First-principles data

GGA-PBE run on calcite-type VBO3 finished: density = 4.01 g cm⁻³, E_hull (compound itself excluded from the hull) = 28 meV/atom, E_coh = 6.50 eV atom⁻¹, D(EF) = 0.40 per eV per atom